MoTaTe4 (molybdenum tantalum telluride) (space group P-6m2, No. 187), +1% equibiaxial strain in (0001) | PBEsol | electronic DOS in a window of about ±0.2 eV centered on the Fermi energy: 0.538 states/eV per atom